DFT results

We ran r2SCAN+rVV10 on Ge₃As₄ in P4̄3m and found that its volumetric mass density is 5.33 g cm⁻³, its energy above the lowest-energy combination of other phases is 47 meV per atom and its E_coh is 3.50 eV/atom.
We ran DFT (r2SCAN) on MnPt2 in I4/mmm and found that its volumetric mass density is 16.62 g cm⁻³, its energy above the lowest-energy combination of other phases is 52 meV per atom, its E_coh is 5.41 eV/atom and its total DOS at the Fermi energy is 0.64 per eV per atom.
Experiment gives SnS (Pnma) a density of 5.19 g/cm³ (GeS type, X-ray density, X-ray diffraction) and a cohesive energy of 682 kJ/mol, or 3.53 eV per atom (heats of formation). When orthorhombic SnS in Pnma is calculated with r2SCAN+rVV10, the volumetric mass density is 5.10 g cm⁻³ and the E_coh is 3.79 eV/atom.
When Cu₂AsF in P2₁ is calculated with r2SCAN+rVV10, the volumetric mass density is 6.71 g cm⁻³, the energy above the lowest-energy combination of other phases is 43 meV per atom, the E_coh is 3.77 eV/atom and the total DOS at the Fermi energy is 0.26 per eV per atom.
We ran DFT (r2SCAN) on HgCeRbO₃ in Imm2 and found that its volumetric mass density is 6.90 g cm⁻³, its energy above the lowest-energy combination of other phases is 55 meV per atom, its E_coh is 4.57 eV/atom and its total DOS at the Fermi energy is 0.36 per eV per atom.
When Ti₂GeWN₆ in Ibca is calculated with DFT (r2SCAN), the volumetric mass density is 6.88 g cm⁻³, the E_coh is 5.76 eV/atom and the total DOS at the Fermi energy is 0.014 per eV per atom.
When Pt₂MnAsF₃ in P1̄ is calculated with r2SCAN+rVV10, the volumetric mass density is 8.89 g cm⁻³, the energy above the lowest-energy combination of other phases is 82 meV per atom, the E_coh is 4.75 eV/atom and the total DOS at the Fermi energy is 0.18 per eV per atom.
When ordered Cs₀.₅Li₀.₅Si in Fd3̄m is calculated with DFT (r2SCAN), the volumetric mass density is 2.68 g cm⁻³, the energy above the lowest-energy combination of other phases is 25 meV per atom and the E_coh is 3.07 eV/atom.
In the lab, FeBiO3 (perovskite, R3c) shows a density of 8.331 g/cm³ (from unit-cell volume). When FeBiO₃ in P2₁3 is calculated with r2SCAN+U, the volumetric mass density is 7.83 g cm⁻³ and the energy above the lowest-energy combination of other phases is 132 meV per atom.
When NbTe2 (C2/m) is measured, the density is 7.62 g/cm³. We ran r2SCAN+rVV10 on 2H-NbTe₂ and found that its volumetric mass density is 7.02 g cm⁻³, its energy above the lowest-energy combination of other phases is -48 meV per atom, its E_coh is 4.47 eV/atom and its total DOS at the Fermi energy is 0.47 per eV per atom.
We ran r2SCAN+rVV10 on RuHfCu₂S₅ in Pnma and found that its volumetric mass density is 5.95 g cm⁻³, its energy above the lowest-energy combination of other phases is 127 meV per atom and its E_coh is 4.92 eV/atom.
We ran DFT (r2SCAN) on Ti₃ScN₅ in Cmc2₁ and found that its volumetric mass density is 4.54 g cm⁻³, its energy above the lowest-energy combination of other phases is 49 meV per atom and its E_coh is 6.43 eV/atom.